Computed values

According to DFT (PBEsol), LaAg2Zn2 [I4/mmm] has a bulk modulus of 79 GPa. According to PET-OMat-S (machine-learned potential), MgHfSb [Fmmm, #69] has a bulk modulus of 72 GPa. According to MACE-MPA-0 (machine-learned potential), NbFe₄Pt₅ [P4/mmm, #123] has a bulk modulus of 217 GPa. At the DFT (PBEsol) level, Ca2SiSe4 [Cmmm] shows a bulk modulus of 43 GPa.